Relaxed structures from a DFT study of interstitial O near the interface of amorphous SiO2 on amorphous InGaZnO4

They can include metastable forms and reference structures, such as a clean host or a free molecule. Learned potentials proposed many of the starting structures, and made any amorphous part.

A periodic cell (Ga20In20O151Si35Zn20), relaxed in HSE06:
246
Lattice="11 0 0 0 11 0 0 0 26.3236" pbc="T T T"
O 6.857 4.578 0.036
Si 9.278 10.108 0.079
O 4.677 10.356 0.14
O 7.585 9.998 0.171
O 9.71 0.589 0.348
O 6.68 1.93 0.399
O 1.556 7.519 0.548
Zn 8.82 2.191 0.601
O 4.613 3.808 0.564
Zn 0.453 5.838 0.571
Ga 6.245 0.195 0.719
O 2.136 2.529 0.736
In 5.401 5.838 0.948
O 2.032 10.462 0.852
O 9.558 6.091 1.021
O 6.697 7.466 1.125
O 9.988 9.111 1.17
In 8.671 7.633 1.94
Ga 0.931 8.806 1.916
Zn 3.01 3.917 1.981
In 1.914 1.062 2.231
O 9.077 3.288 2.163
O 1.086 4.796 2.178
O 6.084 10.854 2.493
O 4.335 5.462 2.695
Zn 4.636 9.451 2.684
Ga 10.722 3.67 2.844
O 2.717 8.528 2.833
O 10.945 7.592 3.119
O 6.013 2.916 3.193
O 0.734 10.29 3.223
O 0.438 2.055 3.303
O 3.536 10.994 3.334
O 3.142 2.569 3.432
Zn 7.886 2.605 3.489
Zn 3.677 7.059 3.749
O 8.179 8.624 3.675
Ga 5.592 4.589 3.809
Zn 7.465 10.389 3.849
O 7.054 5.704 3.906
Zn 0.831 6.016 3.872
In 5.079 1.257 4.011
O 8.582 0.944 4.248
O 5.154 8.283 4.22
Ga 2.29 9.897 4.16
O 10.403 4.639 4.447
In 10.679 0.681 4.693
Zn 6.864 7.478 4.849
In 9.973 8.332 4.834
O 2.431 6.231 4.945
Ga 2.607 2.261 5.184
In 8.481 5.04 5.347
O 6.223 10.942 5.277
O 1.772 0.618 5.425
O 7.388 3.28 5.546
O 4.814 4.688 5.474
O 2.68 9.093 5.721
O 8.638 7.026 5.841
O 4.309 1.933 5.888
Zn 5.061 9.387 5.915
O 10.154 10.047 5.885
O 0.209 7.19 6.133
O 1.92 3.651 6.186
Zn 10.962 3.815 6.25
In 8.04 1.338 6.338
O 10.192 2.024 6.252
Ga 3.174 5.06 6.294
Ga 1.926 7.63 6.557
Ga 5.721 3.621 6.724
O 6.255 8.042 6.896
O 9.534 4.864 7.271
In 2.14 10.61 7.3
O 6.267 1.981 7.529
O 2.95 6.426 7.486
Ga 9.986 6.745 7.489
O 4.322 10.229 7.535
Ga 4.689 1.044 7.641
O 6.651 4.957 7.745
O 4.087 4.015 7.899
Ga 7.487 8.984 7.878
Zn 10.068 9.963 7.923
O 7.953 10.801 7.855
Zn 10.626 1.867 8.234
O 9.157 8.252 8.227
O 1.659 8.755 8.187
O 2.954 1.378 8.253
Zn 5.672 6.696 8.328
O 0.459 0.163 8.398
O 8.702 2.265 8.41
Ga 2.582 3.123 8.605
Ga 8.054 4.012 8.591
O 0.751 3.439 8.794
O 0.27 6.366 8.855
Ga 7.207 1.245 9.255
In 2.207 7.146 9.442
O 4.36 7.637 9.478
O 5.369 0.649 9.565
O 6.798 8.891 9.597
Zn 5.144 4.127 9.74
Ga 10.796 4.812 9.665
In 4.795 9.613 9.659
O 6.817 3.135 9.893
O 8.934 4.977 9.9
Zn 1.084 10.034 10.182
O 3.465 3.175 10.313
O 10.083 10.117 10.376
O 6.077 5.862 10.455
O 3.137 5.827 10.749
O 3.124 10.309 10.807
O 7.965 0.636 10.914
In 8.379 9.133 10.882
O 0.815 0.937 11.081
In 3.752 1.271 11.062
Ga 7.794 5.706 11.205
O 1.411 8.259 11.218
Ga 9.929 0.78 11.314
O 0.521 5.003 11.343
Ga 4.639 6.716 11.324
O 9.652 2.625 11.407
Zn 2.391 4.243 11.569
O 8.784 7.162 11.682
O 1.565 1.896 11.845
In 7.605 2.624 11.826
O 4.736 8.417 12.13
O 5.555 2.037 12.16
In 0.341 6.861 12.421
Zn 10.676 3.743 12.601
O 7.404 4.565 12.603
In 2.747 9.055 12.767
O 7.507 9.312 12.767
O 4.533 5.698 13.122
O 9.819 10.945 13.053
O 3.589 0.899 13.25
Zn 7.875 0.105 13.483
O 2.368 4.241 13.49
O 2.204 6.957 13.504
Si 5.112 1.369 13.601
O 10.246 5.481 13.622
Zn 8.51 7.786 13.587
O 10.412 8.384 13.561
Ga 5.746 9.079 13.59
O 1.27 10.321 13.75
O 5.953 10.991 13.804
O 8.17 1.992 13.927
Si 3.07 5.636 13.933
In 1.716 1.545 13.994
In 5.887 4.323 14.025
Si 10.708 9.921 13.955
O 10.822 2.521 14.105
O 6.663 7.739 14.547
O 4.038 9.182 14.577
O 5.266 2.522 14.681
Si 9.397 2.468 14.889
Si 9.772 5.383 15.157
O 9.047 3.967 15.404
O 8.695 6.602 15.431
O 3.442 5.654 15.517
O 10.133 10.075 15.476
O 6.398 5.293 15.675
Si 7.058 6.715 15.747
O 2.116 1.866 15.922
O 0.032 5.556 16.131
Si 4.027 9.633 16.148
O 9.591 1.53 16.186
O 5.287 10.612 16.361
O 2.693 10.403 16.616
O 7.809 10.707 16.591
Si 9.399 10.985 16.593
O 4.364 3.702 17.032
Si 3.595 5.105 17.031
O 4.279 8.385 17.122
Si 2.453 0.935 17.16
O 6.734 7.361 17.186
Si 6.436 0.173 17.32
O 6.274 1.777 17.444
Si 0.56 5.432 17.638
O 2.1 4.95 17.656
Si 5.297 7.445 17.944
O 3.756 1.397 18.018
Si 4.916 2.516 17.955
O 4.489 6.055 18.004
O 9.99 10.685 18.055
O 1.263 0.947 18.245
O 0.465 6.92 18.282
O 10.604 4.433 18.481
O 6.358 10.539 18.807
Si 10.895 0.643 18.998
O 10.029 1.981 19.271
O 5.274 3.105 19.422
O 5.702 8.053 19.397
O 2.486 8.03 19.612
Si 1.038 7.311 19.727
Si 10.321 3.482 19.755
Si 5.765 9.588 19.955
O 4.218 9.905 20.328
O 0.209 10.942 20.405
O 3.07 4.024 20.497
O 0.053 8.326 20.506
O 1.209 5.96 20.58
O 0.62 3.431 20.71
Si 4.652 3.848 20.692
O 9.081 4.027 20.66
O 5.242 5.346 20.889
Si 3.222 8.76 20.862
Si 1.695 4.536 21.132
Si 0.511 9.661 21.315
O 6.59 9.787 21.317
O 3.957 7.612 21.746
O 2.072 9.504 21.715
O 4.928 2.991 22.029
Si 4.951 6.389 22.086
Si 8.777 3.946 22.245
O 7.506 3.004 22.529
O 6.387 6.982 22.473
O 1.837 4.729 22.726
O 10.733 9.817 22.697
O 8.817 8.043 22.822
Si 6.665 10.374 22.835
O 8.476 5.415 22.891
O 6.004 0.843 22.955
Si 6.07 2.442 23.018
O 10.108 3.443 23.009
O 8.251 10.6 23.118
Si 7.804 6.857 23.192
O 4.307 5.539 23.329
Si 9.352 9.467 23.405
Si 2.863 5.059 23.915
O 6.01 9.387 23.907
O 5.753 2.955 24.524
Si 10.516 3.483 24.577
O 0.676 2.393 24.848
O 2.92 3.693 24.793
O 2.352 6.351 24.769
O 7.576 6.88 24.807
O 9.626 9.396 24.986
O 2.908 0.924 25.146
O 2.805 9.106 25.118
O 10.852 4.974 25.167
O 9.087 3.23 25.334
Si 2.186 2.381 25.446
In 6.222 8.432 25.65
In 8.684 5.301 25.708
Si 2.751 7.593 25.738
Si 3.096 10.497 25.941
Si 5.917 3.256 26.101
O 4.31 7.308 26.204

A periodic cell (Ga20In20O151Si35Zn20, charge -2), relaxed in HSE06:
246
Lattice="11 0 0 0 11 0 0 0 26.3236" pbc="T T T"
O 4.693 10.383 0.012
O 6.852 4.588 0.094
Si 9.253 10.102 0.067
O 9.701 0.595 0.222
O 7.565 10.014 0.158
O 6.647 1.934 0.363
O 4.578 3.848 0.52
Zn 0.456 5.856 0.548
O 1.542 7.55 0.542
Zn 8.805 2.175 0.559
Ga 6.209 0.202 0.705
O 2.1 2.551 0.668
O 2.074 10.511 0.813
In 5.384 5.856 0.998
O 9.572 6.118 0.995
O 6.721 7.446 1.064
O 9.958 9.142 1.181
Zn 2.945 3.942 1.947
In 8.674 7.628 1.943
Ga 0.903 8.795 1.961
O 8.993 3.325 2.069
O 1.031 4.805 2.143
In 1.872 1.086 2.194
O 6.02 10.825 2.461
O 4.24 5.476 2.68
Zn 4.575 9.457 2.744
Ga 10.634 3.686 2.787
O 2.657 8.549 2.862
O 5.906 2.919 3.089
O 10.877 7.592 3.112
O 0.314 2.043 3.179
O 0.702 10.317 3.163
O 3.508 0.005 3.346
O 3.04 2.565 3.334
Zn 7.801 2.647 3.426
O 8.084 8.6 3.627
Ga 5.497 4.559 3.807
O 6.957 5.678 3.817
Zn 3.598 7.063 3.784
Zn 7.444 10.382 3.806
Zn 0.753 6.001 3.871
In 5.055 1.266 4.012
O 8.496 0.966 4.118
O 5.077 8.282 4.247
Ga 2.22 9.976 4.192
O 10.27 4.681 4.349
In 10.588 0.694 4.631
Zn 6.782 7.438 4.807
In 9.866 8.288 4.838
O 2.324 6.272 4.957
Ga 2.555 2.28 5.117
O 1.712 0.635 5.347
In 8.329 4.992 5.349
O 6.206 10.935 5.254
O 7.272 3.224 5.421
O 4.735 4.761 5.455
O 2.539 9.12 5.744
O 9.9 10.072 5.738
O 4.263 2.037 5.794
O 8.526 6.976 5.752
O 1.765 3.705 5.947
Zn 5.058 9.39 5.96
O 10.046 2.076 6.107
Zn 10.855 3.829 6.117
O 0.138 7.224 6.164
In 7.91 1.3 6.271
Ga 3.052 5.039 6.277
Ga 1.858 7.645 6.599
Ga 5.471 3.533 6.724
O 6.164 7.959 6.879
O 9.473 4.833 7.207
In 2.129 10.614 7.314
O 6.171 1.968 7.498
O 2.985 6.479 7.454
Ga 9.971 6.655 7.511
O 4.275 10.157 7.565
O 6.564 4.862 7.671
O 3.856 4.023 7.759
Zn 9.876 9.971 7.829
O 7.871 10.698 7.812
Ga 4.744 0.906 7.912
Ga 7.404 8.851 7.892
O 0.302 0.169 7.988
Zn 10.599 1.9 8.077
O 9.099 8.152 8.133
O 2.97 1.332 8.249
Zn 5.451 6.503 8.172
O 8.653 2.191 8.312
O 1.666 8.73 8.306
Ga 7.937 3.932 8.576
Ga 2.616 3.066 8.713
O 0.766 3.368 8.795
O 0.309 6.252 8.808
Ga 7.319 1.098 9.289
In 2.272 6.994 9.472
O 4.418 7.5 9.536
O 5.57 0.465 9.555
O 6.81 8.733 9.633
Ga 10.806 4.725 9.688
O 8.926 4.896 9.846
O 6.934 2.975 9.935
In 4.876 9.511 9.901
Zn 0.883 9.609 9.997
O 9.935 9.96 10.082
O 3.452 2.955 10.392
Zn 5.25 3.609 10.579
O 0.931 0.417 10.657
O 6.093 5.548 10.677
O 3.179 5.721 10.878
In 8.381 9.009 10.89
O 8.074 0.57 10.98
Ga 10.172 0.615 11.13
O 3.355 10.211 11.084
O 9.865 2.475 11.238
Ga 7.869 5.616 11.239
O 1.443 8.095 11.187
In 2.705 1.149 11.305
O 0.509 5.024 11.351
Ga 4.731 6.597 11.359
O 8.796 7.1 11.712
In 7.883 2.582 11.827
Zn 2.41 4.232 11.753
O 4.884 8.307 12.13
O 5.734 2.5 12.307
O 1.569 2.575 12.297
Zn 10.828 3.533 12.539
In 0.421 6.796 12.502
O 7.712 4.492 12.688
In 2.825 8.997 12.755
O 7.588 9.286 12.791
O 9.97 10.854 12.876
O 4.693 5.704 13.24
Zn 7.989 0.123 13.263
O 3.583 1.18 13.3
O 5.982 0.098 13.492
Si 5.156 1.507 13.52
O 2.35 7.015 13.56
Zn 8.579 7.763 13.621
O 10.454 8.337 13.577
Ga 5.837 9.117 13.552
O 10.342 5.424 13.663
O 1.4 10.143 13.727
O 2.535 4.403 13.848
Si 10.836 9.896 13.876
O 8.315 1.935 13.952
In 6.088 4.219 14
Si 3.287 5.797 14.104
In 2.046 2.37 14.292
O 10.89 2.633 14.288
O 6.743 7.801 14.614
O 4.196 9.238 14.573
O 5.319 2.489 14.782
Si 9.454 2.496 14.976
Si 9.82 5.352 15.167
O 8.765 6.593 15.447
O 10.179 10.166 15.366
O 9.02 3.984 15.482
O 6.451 5.302 15.645
O 3.618 5.946 15.688
Si 7.126 6.715 15.75
O 0.092 5.525 16.144
Si 4.204 9.731 16.12
O 2.081 2.025 16.238
O 9.621 1.576 16.292
O 5.464 10.726 16.28
Si 9.522 -0.001 16.572
O 2.88 10.515 16.601
O 7.944 10.696 16.719
O 4.458 3.82 17.1
Si 3.71 5.241 17.132
O 6.846 7.316 17.228
O 4.472 8.521 17.153
Si 6.558 0.262 17.319
Si 2.601 0.969 17.291
O 6.431 1.877 17.442
Si 0.632 5.457 17.639
O 2.192 5.041 17.69
Si 5.068 2.607 17.958
Si 5.431 7.527 17.98
O 10.236 10.645 17.976
O 3.948 1.453 18.061
O 4.566 6.176 18.147
O 0.481 6.95 18.276
O 1.527 0.802 18.491
O 10.704 4.437 18.488
O 6.361 10.66 18.813
Si 0.038 0.585 19.016
O 10.192 1.95 19.2
O 5.419 3.172 19.441
O 5.846 8.147 19.426
O 2.503 8.103 19.579
Si 10.41 3.449 19.722
Si 1.083 7.33 19.71
Si 5.82 9.685 19.959
O 4.262 9.941 20.333
O 3.133 3.995 20.472
O 1.317 5.961 20.513
O 0.129 10.901 20.467
O 9.12 3.942 20.584
O 0.096 8.287 20.558
O 0.677 3.437 20.72
Si 4.717 3.861 20.697
Si 3.249 8.803 20.84
O 5.269 5.366 20.918
Si 1.765 4.542 21.101
O 6.643 9.913 21.316
Si 0.529 9.637 21.358
O 3.956 7.63 21.712
O 2.107 9.545 21.705
O 4.958 2.988 22.031
Si 4.961 6.428 22.088
Si 8.794 3.959 22.167
O 7.53 3.021 22.491
O 6.385 7.051 22.452
O 1.887 4.786 22.686
O 8.469 5.457 22.699
O 8.819 8.063 22.782
O 10.793 9.761 22.767
Si 6.728 10.421 22.857
O 6.059 0.879 23.041
Si 6.107 2.48 23.035
O 10.115 3.499 22.966
Si 7.814 6.863 23.136
O 8.32 10.629 23.127
O 4.328 5.593 23.345
Si 9.374 9.45 23.421
Si 2.881 5.093 23.909
O 6.08 9.387 23.882
O 5.792 3.051 24.512
Si 10.504 3.514 24.539
O 2.922 3.703 24.739
O 7.592 6.831 24.747
O 0.667 2.42 24.771
O 2.351 6.367 24.775
O 9.589 9.32 25.003
O 2.893 0.946 25.067
O 10.84 4.995 25.14
O 2.79 9.121 25.084
O 9.072 3.244 25.284
Si 2.171 2.396 25.391
In 6.223 8.434 25.634
In 8.662 5.292 25.738
Si 2.744 7.623 25.741
Si 3.1 10.528 25.886
Si 5.903 3.288 26.111
O 4.301 7.336 26.21

A periodic cell (Ga20In20O151Si35Zn20, charge -1, net moment 1 μB), relaxed in HSE06:
246
Lattice="11 0 0 0 11 0 0 0 26.3236" pbc="T T T"
O 6.867 4.576 0.102
Si 9.266 10.099 0.073
O 4.675 10.367 0.081
O 7.577 10.004 0.178
O 9.715 0.585 0.277
O 6.664 1.921 0.38
Zn 8.805 2.168 0.565
O 4.601 3.827 0.553
Zn 0.468 5.843 0.553
O 1.557 7.528 0.551
Ga 6.216 0.19 0.715
O 2.128 2.531 0.712
O 2.045 10.475 0.838
In 5.4 5.846 0.994
O 9.582 6.09 1.03
O 6.738 7.44 1.088
O 9.981 9.121 1.173
Ga 0.905 8.806 1.935
Zn 2.979 3.918 1.977
In 8.694 7.623 1.964
O 9.028 3.276 2.112
In 1.886 1.067 2.218
O 1.061 4.794 2.158
O 6.016 10.836 2.479
O 4.273 5.459 2.693
Zn 4.566 9.458 2.714
Ga 10.669 3.676 2.799
O 2.656 8.534 2.864
O 5.944 2.892 3.138
O 10.89 7.607 3.129
O 0.695 10.31 3.195
O 0.377 2.055 3.252
O 3.091 2.55 3.403
O 3.487 10.988 3.367
Zn 7.836 2.615 3.462
O 8.133 8.63 3.656
Ga 5.538 4.551 3.805
O 6.978 5.695 3.833
Zn 3.623 7.051 3.765
Zn 7.408 10.381 3.82
Zn 0.78 6.016 3.852
In 5.032 1.26 4.033
O 8.528 0.923 4.195
O 5.091 8.284 4.226
Ga 2.216 9.926 4.197
O 10.307 4.684 4.359
In 10.615 0.681 4.657
Zn 6.798 7.459 4.814
In 9.902 8.323 4.864
O 2.356 6.256 4.954
Ga 2.549 2.244 5.166
In 8.38 5.028 5.327
O 6.188 10.931 5.271
O 1.701 0.604 5.421
O 7.336 3.258 5.439
O 4.752 4.691 5.451
O 8.545 7.007 5.769
O 2.56 9.096 5.756
O 4.227 1.9 5.888
Zn 5.03 9.375 5.942
O 10.137 10.049 5.883
O 1.8 3.682 6.015
Zn 10.886 3.852 6.11
O 10.113 2.07 6.151
O 0.142 7.178 6.155
In 7.945 1.34 6.289
Ga 3.082 5.036 6.279
Ga 1.849 7.622 6.576
Ga 5.559 3.62 6.776
O 6.163 7.979 6.88
O 9.491 4.843 7.221
In 2.111 10.604 7.327
O 6.202 2.011 7.481
O 2.928 6.456 7.469
Ga 9.96 6.679 7.515
O 4.254 10.178 7.547
Ga 4.689 0.982 7.734
O 6.616 4.934 7.692
O 3.913 4.033 7.77
O 7.904 10.729 7.791
Ga 7.405 8.894 7.864
Zn 9.89 9.979 7.925
Zn 10.582 2.032 8.111
O 9.08 8.166 8.146
O 0.31 0.273 8.218
O 2.924 1.341 8.278
O 8.648 2.23 8.306
Zn 5.554 6.553 8.286
O 1.613 8.767 8.298
Ga 7.983 3.979 8.576
Ga 2.62 3.105 8.676
O 0.781 3.442 8.808
O 0.283 6.32 8.845
Ga 7.237 1.159 9.238
O 5.484 0.543 9.465
In 2.269 6.996 9.461
O 4.387 7.547 9.527
O 6.759 8.796 9.593
Ga 10.807 4.787 9.707
In 4.803 9.585 9.755
O 6.927 3.027 9.911
O 8.934 4.933 9.866
Zn 0.892 9.544 10.074
O 9.941 9.9 10.111
O 0.846 0.527 10.345
O 3.445 3.001 10.367
Zn 5.243 3.663 10.549
O 6.074 5.619 10.619
O 8.039 0.561 10.883
O 3.173 5.731 10.866
In 8.298 9.042 10.896
Ga 10.054 0.612 11.038
O 3.204 10.185 10.953
In 2.742 1.158 11.163
O 9.821 2.469 11.191
Ga 7.838 5.636 11.238
O 1.454 8.07 11.212
O 0.507 5.008 11.379
Ga 4.706 6.637 11.361
Zn 2.391 4.205 11.713
O 8.719 7.137 11.71
In 7.846 2.57 11.809
O 4.855 8.353 12.132
O 1.531 2.468 12.203
O 5.726 2.476 12.242
Zn 10.815 3.491 12.492
In 0.44 6.785 12.544
O 7.664 4.487 12.658
In 2.84 9.001 12.761
O 7.602 9.329 12.829
O 9.979 10.895 12.796
O 3.583 1.144 13.184
O 4.682 5.702 13.213
Zn 8.003 0.128 13.375
O 5.983 0.111 13.495
Si 5.14 1.506 13.461
O 10.453 8.371 13.535
O 2.348 7.002 13.569
Zn 8.581 7.764 13.624
Ga 5.832 9.133 13.562
O 1.392 10.194 13.635
O 10.297 5.469 13.666
O 2.519 4.362 13.752
Si 10.83 9.932 13.812
O 8.319 1.952 13.94
In 6.073 4.231 14.006
Si 3.27 5.755 14.072
In 2.043 2.306 14.21
O 10.89 2.662 14.249
O 6.724 7.793 14.591
O 4.179 9.252 14.566
O 5.255 2.502 14.717
Si 9.463 2.526 14.962
Si 9.805 5.38 15.179
O 10.158 10.225 15.29
O 9.008 4.004 15.464
O 8.753 6.622 15.464
O 6.449 5.307 15.643
O 3.593 5.862 15.654
Si 7.109 6.728 15.749
Si 4.183 9.727 16.123
O 2.122 2.026 16.162
O 0.08 5.528 16.152
O 9.637 1.604 16.273
O 5.46 10.698 16.285
Si 9.524 0.024 16.539
O 2.858 10.518 16.582
O 7.944 10.718 16.675
O 4.47 3.798 17.099
Si 3.695 5.203 17.122
O 4.424 8.504 17.143
O 6.81 7.338 17.215
Si 6.557 0.246 17.316
Si 2.595 0.985 17.254
O 6.422 1.859 17.436
Si 0.623 5.434 17.649
O 2.18 5.001 17.682
O 10.241 10.646 17.93
O 3.937 1.44 18.048
Si 5.065 2.588 17.968
Si 5.394 7.52 17.974
O 4.542 6.16 18.12
O 0.487 6.921 18.295
O 1.496 0.864 18.431
O 10.693 4.41 18.49
O 6.378 10.632 18.808
Si 0.029 0.585 18.987
O 10.159 1.93 19.212
O 5.813 8.133 19.42
O 5.416 3.15 19.45
O 2.507 8.072 19.599
Si 10.4 3.428 19.732
Si 1.087 7.3 19.732
Si 5.809 9.671 19.957
O 4.25 9.937 20.323
O 0.159 10.869 20.416
O 3.133 3.969 20.478
O 1.316 5.931 20.537
O 9.124 3.935 20.608
O 0.098 8.26 20.574
O 0.675 3.406 20.721
Si 4.717 3.851 20.703
O 5.258 5.362 20.912
Si 3.251 8.793 20.85
Si 1.765 4.507 21.114
Si 0.532 9.625 21.346
O 6.621 9.888 21.323
O 3.973 7.634 21.731
O 2.106 9.531 21.713
O 4.969 2.993 22.044
Si 4.966 6.417 22.094
Si 8.806 3.943 22.192
O 7.542 3.006 22.519
O 6.396 7.025 22.466
O 1.894 4.736 22.703
O 8.488 5.44 22.74
O 10.778 9.786 22.743
O 8.827 8.056 22.796
Si 6.711 10.409 22.861
O 6.046 0.869 23.042
Si 6.112 2.469 23.046
O 10.13 3.477 22.988
Si 7.827 6.851 23.148
O 8.303 10.62 23.126
O 4.331 5.575 23.347
Si 9.373 9.456 23.414
Si 2.89 5.068 23.917
O 6.066 9.386 23.904
O 5.794 3.03 24.529
Si 10.516 3.504 24.56
O 0.676 2.414 24.822
O 2.934 3.69 24.775
O 2.362 6.347 24.781
O 7.606 6.832 24.764
O 9.601 9.342 24.998
O 2.892 0.926 25.111
O 2.797 9.104 25.105
O 10.847 4.99 25.155
O 9.083 3.24 25.308
Si 2.184 2.385 25.426
In 6.25 8.413 25.639
In 8.678 5.294 25.746
Si 2.756 7.599 25.746
Si 3.091 10.504 25.917
Si 5.918 3.273 26.122
O 4.315 7.319 26.218

A periodic cell (Ga20In20O150Si35Zn20), relaxed in r2SCAN:
245
Lattice="11 0 0 0 11 0 0 0 26.3236" pbc="T T T"
O 6.898 4.583 0.04
Si 9.317 10.103 0.124
O 4.774 10.324 0.059
O 7.625 9.988 0.173
O 6.729 1.926 0.387
O 9.749 0.581 0.451
O 1.539 7.508 0.526
Zn 8.867 2.197 0.641
O 4.65 3.792 0.566
Zn 0.457 5.803 0.634
Ga 6.301 0.191 0.738
O 2.191 2.544 0.744
O 2.13 10.479 0.833
In 5.398 5.828 0.963
O 9.55 6.076 0.998
O 6.625 7.509 1.153
O 9.992 9.064 1.204
In 8.608 7.594 1.912
Ga 0.916 8.717 1.943
Zn 3.033 3.884 2.02
In 1.938 1.026 2.225
O 9.079 3.311 2.196
O 1.089 4.754 2.23
O 6.103 10.806 2.502
O 4.328 5.403 2.728
Zn 4.664 9.382 2.699
O 2.716 8.455 2.831
Ga 10.727 3.625 2.913
O 10.968 7.467 3.114
O 6.008 2.872 3.183
O 0.732 10.214 3.195
O 0.437 1.993 3.303
O 3.146 2.501 3.442
O 3.558 10.912 3.353
Zn 7.879 2.582 3.484
O 8.152 8.543 3.686
Ga 5.604 4.534 3.845
Zn 3.664 7.003 3.762
O 7.057 5.667 3.934
Zn 0.835 5.916 3.936
Zn 7.489 10.323 3.875
In 5.106 1.19 4.03
O 8.569 0.917 4.219
O 5.139 8.223 4.237
Ga 2.283 9.833 4.167
O 10.435 4.539 4.565
In 10.656 0.635 4.694
In 9.974 8.215 4.788
Zn 6.841 7.424 4.892
O 2.436 6.164 4.984
Ga 2.606 2.129 5.194
O 6.245 10.847 5.304
O 1.742 0.49 5.395
In 8.494 4.979 5.392
O 4.823 4.619 5.524
O 7.377 3.245 5.554
O 2.662 8.974 5.724
O 10.091 9.952 5.796
O 4.303 1.822 5.891
O 8.637 6.976 5.895
Zn 5 9.328 5.929
O 1.914 3.531 6.175
O 0.181 7.133 6.183
In 8.027 1.317 6.335
Ga 3.153 4.924 6.268
O 10.162 1.87 6.37
Zn 10.934 3.648 6.47
Ga 1.923 7.499 6.586
Ga 5.721 3.607 6.826
O 6.211 7.959 6.873
In 2.112 10.468 7.294
O 9.458 4.824 7.402
O 6.268 1.948 7.53
O 2.88 6.215 7.521
Ga 9.919 6.721 7.52
O 4.304 10.157 7.568
Ga 4.655 0.993 7.691
Zn 9.888 9.924 7.734
O 6.681 4.96 7.781
Ga 7.335 9.027 7.834
O 8.007 10.758 7.798
O 4.091 3.825 7.991
O 2.836 1.269 8.109
O 1.747 8.57 8.225
O 8.996 8.178 8.339
Zn 5.799 6.66 8.441
O 0.365 10.894 8.382
O 8.655 2.227 8.541
Ga 2.486 2.989 8.533
Zn 10.582 1.669 8.585
O 0.662 3.433 8.58
Ga 8.043 4.001 8.668
O 0.206 6.368 8.909
Ga 7.123 1.294 9.288
O 5.382 0.663 9.53
In 2.353 6.847 9.463
O 4.365 7.609 9.494
O 6.676 9.089 9.543
Ga 10.861 4.753 9.64
In 4.633 9.71 9.803
Zn 0.898 9.478 9.867
O 6.701 3.212 9.97
Zn 4.823 3.725 9.97
O 9.054 4.579 10.168
O 3.021 2.853 10.348
O 6.551 6.418 10.47
O 10.052 9.745 10.531
O 0.107 1.526 10.639
In 8.327 8.628 10.643
O 3.721 5.406 10.68
O 2.671 10.29 10.678
O 8.051 0.865 11.013
O 1.502 7.942 11.09
Ga 9.869 0.404 11.294
In 2.106 1.203 11.318
O 0.739 4.978 11.268
Ga 7.958 5.617 11.318
Ga 4.882 6.794 11.256
O 9.099 6.984 11.736
Zn 2.573 4.215 11.761
In 7.568 2.703 11.906
O 4.666 8.619 11.915
O 5.46 2.516 12.311
In 0.282 6.833 12.365
O 7.465 9.161 12.54
Zn 10.935 3.72 12.569
In 2.694 9.086 12.641
O 7.337 4.605 12.683
O 1.519 2.69 12.76
O 3.409 0.844 12.997
O 9.516 2.607 12.993
O 9.692 10.886 13.093
Zn 7.74 0.045 13.197
O 4.803 6.24 13.155
Si 4.925 1.322 13.322
O 5.815 10.972 13.302
Ga 5.71 9.04 13.436
O 1.198 10.27 13.397
O 2.243 7.028 13.472
O 10.477 5.351 13.646
Zn 8.521 7.862 13.586
O 10.412 8.32 13.585
O 3.206 4.438 13.722
In 5.592 4.141 13.876
Si 10.727 9.879 13.89
Si 3.404 6.055 14.019
O 7.499 1.875 14.132
In 2.594 2.414 14.462
Si 8.951 2.462 14.538
O 4.08 9.199 14.52
O 6.679 7.852 14.553
O 4.722 2.256 14.673
Si 9.761 5.309 15.088
O 8.638 6.502 15.236
O 8.997 3.907 15.27
O 6.298 5.217 15.421
O 10.29 10.01 15.45
O 9.779 1.528 15.578
O 3.583 6.11 15.635
Si 6.996 6.626 15.581
Si 4.172 9.741 16.064
O 10.926 5.534 16.166
O 5.463 10.716 16.155
O 1.853 2.004 16.25
Si 9.56 0.123 16.361
O 2.864 10.571 16.548
O 7.962 10.911 16.503
O 4.385 3.872 16.938
Si 3.648 5.313 17.054
O 6.767 7.168 17.09
O 4.465 8.547 17.106
Si 6.55 0.327 17.175
Si 2.525 0.991 17.3
O 6.351 1.942 17.278
O 2.125 5.039 17.551
Si 0.571 5.502 17.627
O 10.173 10.953 17.83
Si 5.018 2.685 17.854
Si 5.414 7.521 17.913
O 3.894 1.537 17.979
O 4.494 6.198 18.113
O 0.534 7.001 18.248
O 1.511 0.827 18.546
O 10.665 4.529 18.543
O 6.421 10.694 18.673
Si 10.978 0.695 19.006
O 10.148 2.064 19.242
O 5.423 3.282 19.309
O 5.92 8.174 19.312
O 2.578 8.12 19.546
Si 1.16 7.347 19.689
Si 10.398 3.55 19.792
Si 5.891 9.72 19.849
O 4.329 9.987 20.216
O 3.162 3.947 20.422
O 10.996 10.882 20.391
O 1.415 5.965 20.471
O 0.164 8.282 20.549
Si 4.756 3.915 20.627
O 0.699 3.465 20.735
O 9.159 4.086 20.708
O 5.225 5.448 20.849
Si 3.308 8.88 20.787
Si 1.827 4.541 21.082
O 6.701 9.921 21.225
Si 0.543 9.676 21.301
O 2.143 9.673 21.584
O 4.035 7.743 21.71
O 5.08 3.051 21.951
Si 4.997 6.487 22.064
Si 8.865 3.984 22.298
O 6.474 7.014 22.409
O 7.617 3.012 22.568
O 1.965 4.759 22.668
O 10.845 9.784 22.734
Si 6.76 10.413 22.787
O 8.892 8.057 22.866
O 6.08 0.875 22.95
Si 6.155 2.475 23.007
O 10.208 3.484 23.038
O 8.527 5.433 22.999
O 8.348 10.626 23.095
Si 7.838 6.902 23.225
O 4.378 5.637 23.328
Si 9.438 9.488 23.431
O 6.103 9.38 23.82
Si 2.936 5.108 23.898
O 5.793 2.99 24.505
Si 10.594 3.471 24.615
O 2.357 6.39 24.717
O 2.982 3.739 24.784
O 7.554 6.927 24.832
O 0.761 2.381 24.851
O 9.707 9.448 25.014
O 3.019 0.962 25.139
O 2.836 9.12 25.096
O 10.925 4.96 25.211
O 9.151 3.196 25.348
Si 2.275 2.409 25.451
In 6.171 8.483 25.639
In 8.711 5.294 25.651
Si 2.743 7.606 25.723
Si 3.169 10.512 25.913
Si 5.961 3.258 26.096
O 4.295 7.3 26.204
